HSE06+D3(BJ) predicts that an O dangling bond (backed by two Al) with F in place of the O near the interface of amorphous Al2O3 on monolayer MoS2 (z = 2.1 Å into amorphous Al2O3, with z = 0 at interface 2) (remark: one site in one model; shallow levels aren't counted) has an energetically favored charge state across the whole bandgap of monolayer (ML) MoS2 of 0.00 e.